Simulation summary

ZnMn2WN4 (I-4) | hybrid DFT (HSE06) | calculated smallest direct band-gap energy Eg,dir: 2.80 eV | ρ: 6.77 g/cm³ | energy relative to competing phases: -57 meV/atom
MnAl3Sb3Se (Pmm2) | hybrid DFT (HSE06) | calculated smallest direct band-gap energy Eg,dir: 1.52 eV | ρ: 4.24 g/cm³ | energy relative to competing phases: 56 meV/atom
TiB2O5 (Amm2) | r2SCANh | calculated smallest direct band-gap energy Eg,dir: 4.09 eV | ρ: 2.95 g/cm³ | energy relative to competing phases: 164 meV/atom
perovskite potassium copper trifluoride (I4/mcm) | hybrid DFT (HSE06) | calculated smallest direct band-gap energy Eg,dir: 4.47 eV
ZrFeTe (F-43m) | HSEsol | calculated smallest direct band-gap energy Eg,dir: 2.69 eV | ρ: 8.61 g/cm³ | energy relative to competing phases: 423 meV/atom
NbAg3Se4 (P-43m) | hybrid DFT (HSE06) | calculated smallest direct band-gap energy Eg,dir: 2.57 eV
Sc7LaO12 (R3), non-spin-polarized | r2SCAN+U | calculated smallest direct band-gap energy Eg,dir: 4.54 eV
K3CoO4 (Fmm2) | r2SCAN+U | calculated smallest direct band-gap energy Eg,dir: 1.12 eV
MgSb (Pbca) | hybrid DFT (HSE06) | calculated smallest direct band-gap energy Eg,dir: 1.61 eV
Sc2MgO4 (Fd-3m) | hybrid DFT (HSE06) | calculated smallest direct band-gap energy Eg,dir: 5.73 eV
NaAlC2N4 (C2/m) | B3LYP | calculated smallest direct band-gap energy Eg,dir: 5.72 eV | ρ: 2.36 g/cm³ | energy relative to competing phases: 73 meV/atom
GaInCdGeN4 (Pc) | r2SCANh | calculated smallest direct band-gap energy Eg,dir: 1.79 eV | calculated E_gap with SO coupling: 1.79 eV | ρ: 6.74 g/cm³ | energy relative to competing phases: 15 meV/atom
TaSbO5 (Cc) | hybrid DFT (HSE06) | calculated smallest direct band-gap energy Eg,dir: 4.19 eV | ρ: 7.72 g/cm³ | energy relative to competing phases: -12 meV/atom
LaGa2N3 (Cmc21) | DFT (r2SCAN) | calculated smallest direct band-gap energy Eg,dir: 2.30 eV
TiGeCl6 (R3) | hybrid DFT (HSE06) | calculated smallest direct band-gap energy Eg,dir: 2.61 eV
scandium pyrogermanate (Sc2Ge2O7) (P43212) | hybrid DFT (HSE06) | calculated smallest direct band-gap energy Eg,dir: 5.97 eV